{"compound": "CdSc2Se4", "system": "nanosheet, bilayer, 0° twist, Se atop Se", "method": "PBE+D3(BJ)", "lattice constant a [Å]": 4.145, "mean distance to the nearest neighbour [Å]": 2.554, "height between the outermost atoms [Å]": 23.61, "spacing of the two layers' centres [Å]": 13.69}